DFT results

the reaction MoH2Cp2* → MoH2(cyclo[CCHCHCHCH])(Cp)* + H* on Si-terminated tetragonal MoSi2(112) precovered with 7.3 H per nm² (1.65 nm² cell) was studied in optB88-vdW//rev-vdW-DF2 (remark: the same calculation in rev-vdW-DF2 missed its lab check on clean surfaces' barriers; the surface itself rearranges), where its Ea from the adsorbed reactant equals 1.27 eV. Cu substituting for Ag at the (111) coherent twin boundary in Ag (Fm-3m, #225) (referenced to the corresponding site in the bulk crystal) was studied in PBEsol on rescaled r2SCAN geometries (VASP) (remark: not checked against measurements), where its E_site at d = 0.0 Å from the fault center (hexagonal layer) equals 0.004 eV and its segregation energy in a cubic-stacked layer 2.4 Å from the fault centre equals 0.004 eV. The reaction HF(g) → HF(surface, split or whole) on initially bare tetragonal SrTiO3(001), TiO2-ended, after adsorbing 9.9 HF per nm² (1.21 nm² cell) was studied in rev-vdW-DF2//r2SCAN+rVV10 (remark: not checked against measurements; a rebuilt layer, which a real surface needn't reach), where its avg. reaction energy, zero to current coverage equals -1.50 eV and its interval-averaged reaction energy (coverage from 7.4/nm² to the current coverage) equals -1.05 eV. Within harmonic transition-state theory on rev-vdW-DF2, CH3CH2I* → CH2CH2I* + H* on Ru(0001) precovered with 9.8 O/nm² (supercell area of 1.02 nm²) (remark: this method missed its lab check on clean surfaces' barriers; the barrier may be too high, as the path starts above the reactants' lowest state) is found to have a log10 of the forward rate coefficient in s⁻¹ at 200 °C of 0.3, a log10 of the forward rate coefficient in s⁻¹ at 300 °C of 2.3, a log10 of the forward rate coefficient in s⁻¹ at 400 °C of 3.7 and a log10 of the reverse rate constant in s⁻¹ at 300 °C, per site at unit coverages of 8.7. An H atom (neighbours In at 1.75 Å (which has 4 O), Ga at 1.86 Å (3 O); nearest O at 2.34 and 2.36 Å) at an O vacancy with one H 2.9 Å away (charge -1; as H on metal; the missing O was bonded to 1 In and 2 Ga; the metals nearest to the vacant site are Ga at 1.4 Å, Ga at 1.6 Å, In at 2.2 Å, Ga at 2.8 Å and Ga at 3.5 Å) in amorphous indium gallium zinc oxide with an atomic ratio of In:Ga:Zn = 2:3:1 was studied in LAK on r2SCAN geometries (remark: such values missed their lab check, which had only other elements; a learned potential made the glass; metals trap two of the electrons, and in HSE06 such forms are almost never as stable as charge +1), where its ²H quadrupolar coupling constant (C_Q) equals 0.080 MHz and its ηQ equals 0.16. A complex of a Zn-for-Al substitution and H at an interstitial site in wurtzite AlN (charge +1, spin 1/2, about Cs symmetry, nucleus: Zn with 1 H at 1.85 Å, 3 N at 1.89 to 2.04 Å and 2 Al at 2.62 to 2.63 Å, part of the defect, 2.04 Å from the atom with the most spin) was studied in DD-PBE0 on HSE06 geometries (remark: the isotropic part lacks core polarization), where its isotropic hyperfine coupling constant of ⁶⁷Zn equals -82.0 MHz and its ⁶⁷Zn anisotropic hyperfine constant b (A∥ = a + 2b) equals 9.39 MHz. Within DFT (r2SCAN), a complex of an O-for-P substitution and H at an interstitial site in zinc-blende GaP (F-43m, #216) (charge 0, C3v symmetry, local vibrational mode: the 4th highest of 4, in a phonon gap) (remark: its lab check passed, but had no case like this; the cell may be too small) is found to have a harmonic ¹⁶O → ¹⁸O isotope shift for the defect O atom of -14.4 1/cm. An O atom (bonded to 1 W at 1.77 Å and 1 Zn at 2.22 Å with an angle of 101°; bonded to the added W; 6.4 Å into the amorphous In3GaZn2O8 from the other interface) at W on In's site with added H (charge +4; 7.1 Å into the amorphous In3GaZn2O8 from the interface) in a stack of amorphous Al2O3 on amorphous In3GaZn2O8 was studied in r2SCAN ΔSCF on HSE06 geometries (remark: atoms' shifts narrowly missed their lab check; one small model of the interface; includes a wider rearrangement of the stack), where its O 1s BE shift vs. the same atom without the defect equals 2.01 eV. A Cl atom (bonded to Si, and to Zr of the surface; Cl-Si 2.20 Å, Cl-surface Zr 2.71 Å) of intact adsorbed SiHCl3 on clean monoclinic ZrO2(-111) slab (adsorbate coverage of 0.75 per nm²) was studied in PBEsol ΔSCF on r2SCAN+rVV10 geometries (remark: its lab check passed, but had no case like this; at best metastable, as a reacted form is lower), where its Cl 2p3/2 BE (vs. E_vac of the adsorbate-free surface, one-point calibration to experiment) equals 204.52 eV. Randomly distributed substitutional Ga on Cu sites in Cu (Fm-3m, #225) (defect-to-lattice-site ratio 2.9:100) was studied in DFT (PBEsol), where its N(EF) equals 0.29 states/(eV atom). Within hybrid DFT (HSE06), a complex of a Ge-for-Ga substitution and a Mg-for-Ga substitution in monoclinic Ga2O3 (ground-state configuration in each charge state) (remark: not checked against measurements) is found to have a lowest principal elastic dipole moment at charge 0 (positive sign: defect expands the lattice) of 0.9 eV, a middle principal value of the elastic dipole tensor Pij at q = 0 (positive = expands the crystal) of 1.7 eV and a maximum eigenvalue of the elastic dipole tensor Pij for q = 0 (positive = expansive) of 3.0 eV. The reaction SiH2Br2(g) → SiH2Br* + Br* (dissociative adsorption; the two halves go to facing atoms of two dimer rows) at whichever two nearby dimer atoms give the lowest path (bare Ge and bare Ge) on clean Ge(001)-(2×1) surface (2.56 nm² supercell) was studied in r2SCAN+rVV10, where its Si–Ge distance for the bond formed in the reaction, in the product equals 2.39 angstrom and its Br–Ge distance for the bond formed in the reaction, in the product equals 2.38 angstrom. Within PBE0-D3(BJ)/SMD//B3LYP-D4, the aqueous cleavage of the Si-O bond of Si(NH2)2(OH)-OSiH3 (a cluster model of silicon oxynitride) by HF with HCl (3 further explicit waters, etchant at 1 mol/L, its parts already together, associative path) (remark: this method missed its lab check; the change with temperature is unreliable; probably overstates the barrier, as another protonated group would leave first; another path, with a much lower barrier, may be taken instead) is found to have a common logarithm of the transition-state theory (TST) rate per bond per second with 1 molar pre-associated etchant at 80 °C of 7.6. the reaction HfH(cyclo[CCHCHCHCH])Cl* → Hf(cyclo[CCHCHCHCH])Cl* + H* on Hf/N-terminated HfN(100) was studied in RPBE//rev-vdW-DF2, where its Ea from the adsorbed reactant equals 1.09 eV. Within r2SCAN+rVV10, a neutral N atom on Ge's site in Cl-covered Ge(110) (1.36 nm² cell) (remark: includes the strain of a crowded layer) is found to have a mean distance from N in the second atomic layer to its bonded host neighbours of 2.08 angstrom, a bond length averaged over all bonds from a third-atomic-layer N atom to the host lattice of 2.11 angstrom, an average bond length between N and its host neighbors in the fourth atomic layer of 2.12 angstrom, a d_avg of the N–host bonds with N in atomic layer 6 of 2.13 angstrom and a mean N–host bond length in the top atomic layer, without that site's Cl of 1.91 angstrom. The reaction Si-O + HF → Si-F + H-O of one molecule with one Si-O bond in amorphous Y2Si2O7 (at one 1.61 Å bond picked for a low transition state, with the attacked Si bonded to 4 O, and the leaving O to 1 Si and 2 Y at angles of 88° and 141° to the bond) was studied in PBE0-D3(BJ) on r2SCAN+rVV10 geometries (remark: a learned potential made the glass), where its theoretical Eg (Γ point, unreacted cell without the molecule) equals 6.71 eV. Within optB88-vdW//rev-vdW-DF2, the reaction MoHCp(CO)3* → MoH(cyclo[CCHCHCHCH])(CO)3* + H* on Mo(110) precovered with 1.7 (Cp) per nm² (supercell area of 1.75 nm²) (remark: the same calculation in rev-vdW-DF2 missed its lab check on clean surfaces' barriers; the barrier may be too high, as the path starts above the reactants' lowest state; the clean surface's value is doubtful; it binds differently on the clean surface) is found to have a ΔETS relative to the clean surface (gas-phase reference for both) of -0.19 eV. The reaction Si-N + HCl → Si-Cl + H-N of one molecule with one Si-N bond in a-Si4O5N2 (product end of the path, representative 1.71 Å Si–N bond, Si with 1 O and 3 N, departing N with 3 Si at 113° and 119° to the bond) was studied in r2SCAN+rVV10 (remark: a learned potential made the glass; the attacked bond doesn't fully break), where its QTAIM charge of the attacked Si center equals 3.08 e, its atoms-in-molecules (AIM) net charge of the leaving nitrogen equals -2.07 e, its Bader charge on the Cl atom of the molecule equals -0.74 e and its Bader charge of the transferred hydrogen equals 0.50 e. the aqueous cleavage of the Sc-N bond of Sc(OH)2(H2O)-NHSc(OH)2(H2O) (a cluster model of ScN) by H2O2 (keeping its O-O bond) (3 further explicit waters, etchant at 1 mol/L, a path on which the metal first binds the new group) was studied in PBE0-D3(BJ)/SMD//B3LYP-D4 (remark: this method missed its lab check; the metal has fewer neighbors than in many solids, so may react far more easily than its film; the metal may hold too few waters; ωB97M-V's barriers on metals are below measured ones; forms with a further bridge, which can be much lower, were left out), where its activation free energy at 25 °C (largest rise from the reactants or any earlier minimum, on or off the pathway) equals 48.0 kJ mol⁻¹ and its common logarithm of the transition-state theory (TST) rate per bond per second in 1 molar etchant at 25 °C equals 4.4. B on Si's site near the interface of HfO2 on Si(001) (0.0 Å into the amorphous HfO2 from interface 1, the upper (001) face of Si against HfO2) was studied in TASK (remark: one site in one model; shallow levels aren't counted; includes a wider rearrangement of the stack), where its stable defect charge at EF − EV = 0, with EV that of Si equals 1 e and its defect charge state with the Fermi level at the Si conduction band edge equals -1 e. A surface Co atom (bonded to 9 Co, and to Ge of the adsorbate; level with the adsorbate-free surface's top heavy atom) beside the adsorbed product of the step GeH4 → GeH3* + H* on adsorbate-free Co(0001) (adsorbate coverage of 1.19 per nm²) was studied in r2SCAN+rVV10 (remark: the product may have lower forms), where its d_min(Co–Co) equals 2.39 angstrom, its upper end of the Co–Co bond-length range equals 2.55 angstrom and its Co–Ge bond length to the adsorbate equals 2.61 angstrom. Within DFT (PBEsol), the band of the O-C stretch of CH3 bonded to O (3 modes per cell) at the reacting site after the step O-H* + Si(nPr)(OMe)3 → O-Si(nPr)(OMe)2* + MeOH on amorphous SiO2 surface with 4.1 OH groups per nm² (1.5 nm² surface cell) (remark: such values missed their lab check in r2SCAN+rVV10; one small patch, and a learned potential made the glass; another conformer than in r2SCAN+rVV10; the product may have lower forms) is found to have an intensity-weighted mean harmonic frequency of 1087 1/cm. CH4 on the clean diamond(100)-(2×1) surface with symmetric dimers (adsorbed without dissociation, 0.99/nm²) was studied in r2SCAN+rVV10 (remark: a lower magnetic state wasn't used), where its surface distortion energy equals 0.00 eV, its adsorbate distortion energy equals 0.00 eV, its adsorbate-surface interaction energy E_int at the adsorbed geometry equals -0.16 eV, its Ec^nl contribution to E_ads equals -0.12 eV, its ΔE_ZPE on adsorption equals 0.02 eV and its largest harmonic wavenumber of the adsorbed species equals 3148 1/cm. Within PBEsol on r2SCAN geometries, solute Sn atoms in PtAl2 (Fm-3m, #225) (chemical potentials bounded by the elemental phases or spontaneous vacancy formation, competing compounds not considered) (remark: the same calculation in r2SCAN missed its lab check) is found to have a Q (V_Al mechanism, equilibrium, Pt-rich, from the most stable site) of 1.99 eV and an equilibrium activation energy for diffusion by the Al vacancy mechanism, relative to its most stable site (Al-rich limit) of 3.90 eV.